HISS gives the TiNaCs2F6(110) surface in Fm-3m, cubic (9.3 Å film) a theoretical band gap of 4.01 eV.